Simulation summary

SG4 predicts that tetragonal ordered Ag3In0.25Al0.75 (P4/mmm) (remark: doubtful) has a density of states within about 0.4 eV of the Fermi energy of 0.323 states/eV per atom.

hybrid DFT (HSE06) predicts that trigonal NaIrS2 (P-3m1) has a volume of 17.9 Å³/atom.

PET-OMat-S+D3(BJ) (machine-learned potential) gives rhombohedral ordered Li0.5Na0.5PbCl3 (R3) a volume of 26.0 Å³/atom.

DFT (r2SCAN) predicts that a (100)-oriented monoclinic Ti2Nb3Ru5 surface (C2/m) (12.9 Å film) has a calculated band gap of 0.00 eV.

DFT (PBEsol) gives a (010) film of Sc3Ta2NbC6 (about 14 Å thick ({11-20} on the underlying hexagonal axes), with Y for the outermost Sc) a work function of 3.36 eV.

PET-MAD-S 1.6 (machine-learned potential) gives the (001) surface of IrIn2O6 (Pnnm) (17.4 Å film) an E_surf of 1.51 J m⁻².

SevenNet-l3i5 (machine-learned potential) gives Mg4TeS3O16 (P-43m) an enthalpy of formation of -1.77 eV/atom.

optPBE-vdW predicts that a (11-20)-oriented rhombohedral Pd2NiGe4 surface (R-3m) (9.6 Å film) has a density of states within about 0.2 eV of the Fermi energy of 0.475 states/eV per atom.